Computed values

formula; symmetry; method; volume-normalized absorption cross section of a small nanosphere in water (400–700 nm) [μm²/μm³]; volume-normalized absorption cross section of a small nanosphere in water (700–1350 nm) [μm²/μm³]
Ti3Mo; Fm-3m; r2SCAN; 14; 5.3